Simulation summary

- α-quartz SiO2(0001) with 9.7 geminal silanols per nm², etch step (*O)2SiF2 + H2O(g) + H2O(g) → (*O)SiF2(OH) + *OH + H2O(g) (H2O breaking the Si-O back bond, with a second H2O as the proton's relay), 1.44 nm² cell: r²SCAN+rVV10 bond length d_Si–O in the product for the bond formed in the reaction 1.62 Å, bond length d_O–H in the product for the bond formed in the reaction 0.97 Å